Computed values

HfScB4 [P6/mmm, #191], (1,1) superlattice
functional: r2SCAN
ρ_0 × λ (∥ c): 12.79 10⁻¹⁶ Ω m²

SrCa2AgN [P4/mmm]
functional: r2SCAN
ρ_0 × λ (∥ c): 19.73 10⁻¹⁶ Ω m²

TaZr2 [I4/mmm]
functional: r2SCAN
ρ_0 × λ (∥ c): 7.951 10⁻¹⁶ Ω m²

Sc3ZrAs2 [P-4m2, #115], at the lattice parameters of Sc3ZrSb2
functional: r2SCAN
ρ_0 × λ (∥ c): 58.01 10⁻¹⁶ Ω m²